According to r2SCAN, Ti3Ru (Immm) has a bulk modulus of 156 GPa.
At the r²SCAN+rVV10 level, Pb2O3 (P2_1/c) shows a density of 10.01 g/cm³, an energy above competing phases of -5 meV/atom and a cohesive energy of 4.10 eV/atom. In experiments on Pb2O3 (P21/c), the density is 10.05 g/cm³ (monoclinic).